DFT results

PBE run on 1T-TiTe2 (P-3m1) finished: E_form = -0.7 eV atom⁻¹ [expt.: formation enthalpy = -50.9 kcal/mol]
r2SCAN run on K₂SrWO₅ (Fmm2, No. 42) finished: E_form = -2.5 eV atom⁻¹